Simulation summary

r²SCAN+rVV10 predicts that an S atom (bonded to C, and to 2 Mo of the surface) of intact adsorbed COS on Mo(110) (clean surface) (adsorption density 0.89 nm⁻²) (remark: partly dissociated, with a bond stretched by over 18%; at best metastable, as a reacted form is lower) has a sulfur–carbon bond length of 1.86 Å, a minimum adsorbate–substrate bond length d(S–Mo) of 2.43 Å, a maximum S–Mo bond distance to the substrate of 2.50 Å and a height z (z = 0 at the top heavy atom of the adsorbate-free surface) of 2.1 Å.